## ZrV2O7 [No. 58]
r2SCAN results
high-frequency dielectric constant ε∞: 3.73
lowest optical phonon frequency: -12 cm^-1
highest Γ-point phonon frequency including LO–TO splitting: 1052 cm^-1
largest principal refractive index: 1.94
largest principal value of Z*(Zr): 8.14 e

## ordered K0.5Na0.5N3 [No. 67]
r2SCAN results
high-frequency dielectric constant ε∞: 2.58
lowest optical phonon frequency: 46 cm^-1
highest Γ-point phonon frequency including LO–TO splitting: 2186 cm^-1
Pekar factor 1/ε∞ − 1/ε_0: 0.251